{"formula": "Ca₃NAs", "sg": "No. 221", "xc": "PBE+D3", "lowest zone-centre optic mode frequency (negative when imaginary) [cm^-1]": 91.02}
{"formula": "SiCO₄", "sg": "No. 3", "case": "(001)-plane biaxial strain: +3%", "xc": "SevenNet-0 (machine-learned potential)", "lowest zone-centre optic mode frequency (negative when imaginary) [cm^-1]": 82.78}
{"formula": "PbGe₄Si₇", "sg": "No. 8", "xc": "DFT (PBEsol)", "lowest zone-centre optic mode frequency (negative when imaginary) [cm^-1]": 33.60}
{"formula": "PdNiGeSi", "sg": "No. 6", "xc": "SevenNet-0 (machine-learned potential)", "lowest zone-centre optic mode frequency (negative when imaginary) [cm^-1]": 79.33}